Calculations on a single tantalum adatom at an A-type step, with its square microfacet, on Ru(0001) with transition-state theory on PBEsol (remark: the same calculation in r2SCAN+rVV10 missed its lab check on barriers) yield a step-down hop rate per path at 25 °C of 1e-08 s⁻¹, a step-down hop rate per path at 100 °C of 0.00012 s⁻¹, a step-down hop rate per path at 250 °C of 5.6 s⁻¹ and a step-down hop rate per path at 400 °C of 2100 s⁻¹.
Calculations on a lone rhodium adatom at a B step on Rh(111) whose edge has tantalum in every second site with transition-state theory on RPBE with PBEsol's prefactor (remark: the same calculation in r2SCAN+rVV10 missed its lab check on barriers; the added element's arrangement is assumed) yield a step-down hop rate per path at 25 °C of 420000 s⁻¹, a step-down hop rate per path at 100 °C of 9.2e+06 s⁻¹, a step-down hop rate per path at 250 °C of 3.1e+08 s⁻¹ and a step-down hop rate per path at 400 °C of 2.2e+09 s⁻¹.
With transition-state theory on RPBE with r²SCAN+rVV10's prefactor, we obtain for a lone copper adatom at a B step on Cu(111) whose edge has tantalum in every second site (remark: the same calculation in r2SCAN+rVV10 missed its lab check on barriers; the adatom is metastable, as it's lower once it enters or rearranges the surface; the added element's arrangement is assumed) a step-down hop rate per path at 25 °C of 3e+10 s⁻¹ and a step-down hop rate per path at 100 °C of 7.3e+10 s⁻¹.
Calculations on a single Ir adatom at an A-type step on Ir(111) with 50% Si in the edge row, at every other site with transition-state theory on r²SCAN+rVV10 (remark: this method missed its lab check on barriers; the added element's arrangement is assumed; the prefactor is assumed, and may be tenfold off) yield a step-down hop rate per path at 25 °C of 1.4e+09 s⁻¹, a step-down hop rate per path at 100 °C of 6.5e+09 s⁻¹, a step-down hop rate per path at 250 °C of 3.8e+10 s⁻¹ and a step-down hop rate per path at 400 °C of 1e+11 s⁻¹.
Calculations on a single Mo adatom at a close-packed step on Mo(110) with 50% Cu in the edge row, at every other site with transition-state theory on RPBE with r²SCAN+rVV10's prefactor (remark: the same calculation in r2SCAN+rVV10 missed its lab check on barriers; the adatom is metastable, as it's lower once it enters or rearranges the surface; the added element's arrangement is assumed) yield a step-down hop rate per path at 25 °C of 9.2e-18 s⁻¹, a step-down hop rate per path at 100 °C of 8.3e-12 s⁻¹, a step-down hop rate per path at 250 °C of 5.1e-05 s⁻¹ and a step-down hop rate per path at 400 °C of 0.30 s⁻¹.
With transition-state theory on RPBE, we obtain for a single Ru adatom at an A step (with a square microfacet) of fcc Co(111) (remark: the same calculation in r2SCAN+rVV10 missed its lab check on barriers) a step-down hop rate per path at 25 °C of 0.11 s⁻¹, a step-down hop rate per path at 100 °C of 49 s⁻¹, a step-down hop rate per path at 250 °C of 53000 s⁻¹ and a step-down hop rate per path at 400 °C of 2.6e+06 s⁻¹.
With transition-state theory on r²SCAN+rVV10 with PBEsol's prefactor, we obtain for an adsorbed Cu monomer at a type-B step (triangular microfacet) on Pt(111) (remark: this method missed its lab check on barriers; the slab's magnetism may be an artefact) a step-down hop rate per path at 25 °C of 3900 s⁻¹, a step-down hop rate per path at 100 °C of 240000 s⁻¹, a step-down hop rate per path at 250 °C of 2.5e+07 s⁻¹ and a step-down hop rate per path at 400 °C of 3.4e+08 s⁻¹.
With transition-state theory on PBEsol with r²SCAN+rVV10's prefactor, we obtain for a single Ru adatom at a densely packed step edge of W(110) (remark: the same calculation in r2SCAN+rVV10 missed its lab check on barriers) a step-down hop rate per path at 25 °C of 1.2e-15 s⁻¹, a step-down hop rate per path at 100 °C of 3.5e-10 s⁻¹, a step-down hop rate per path at 250 °C of 0.00063 s⁻¹ and a step-down hop rate per path at 400 °C of 1.8 s⁻¹.
Calculations on a single ruthenium adatom at an A-type step, with its square microfacet, on Ag(111) with transition-state theory on RPBE with r²SCAN+rVV10's prefactor (remark: the same calculation in r2SCAN+rVV10 missed its lab check on barriers; the adatom is metastable, as it's lower once it enters or rearranges the surface) yield a step-down hop rate per path at 25 °C of 500 s⁻¹, a step-down hop rate per path at 100 °C of 43000 s⁻¹, a step-down hop rate per path at 250 °C of 6.8e+06 s⁻¹ and a step-down hop rate per path at 400 °C of 1.1e+08 s⁻¹.
With transition-state theory on r²SCAN+rVV10 with PBEsol's prefactor, we obtain for a single Ru adatom at a densely packed step edge of Ta(110) (remark: this method missed its lab check on barriers; the program warned about an electronic state; the slab's magnetism may be an artefact) a step-down hop rate per path at 25 °C of 1.3e-20 s⁻¹, a step-down hop rate per path at 100 °C of 3.7e-14 s⁻¹, a step-down hop rate per path at 250 °C of 8.6e-07 s⁻¹ and a step-down hop rate per path at 400 °C of 0.010 s⁻¹.
With transition-state theory on RPBE with r²SCAN+rVV10's prefactor, we obtain for a single Al adatom at a B-type step on Al(111) (remark: the same calculation in r2SCAN+rVV10 missed its lab check on barriers; only a scale, as the barrier is under 3 kT) a step-down hop rate per path at 250 °C of 2e+11 s⁻¹ and a step-down hop rate per path at 400 °C of 3.4e+11 s⁻¹.